Computed values

ordered GaP₀.₂As₀.₄Sb₀.₄(1 0 0) slab [Imm2, No. 44], 6.3 Å thick layer by r2SCAN → IP 5.1 eV
PbGeSSe [Pmn21], (100) surface, 8.0 Å film by PBEsol → IP 4.7 eV
wurtzite indium arsenide(101̄0) slab, 3.7 Å thick layer by LDA → IP 5.2 eV [experiment: InAs (F-43m): ionisation energy 5.42 eV]
α-SnO [P4/nmm], sheet, 4 layers by LDA → IP 4.5 eV [experiment: SnO (P4/nmm): ionisation energy 4.65 eV (film, p-type, measured in air, photoelectron spectroscopy in air)]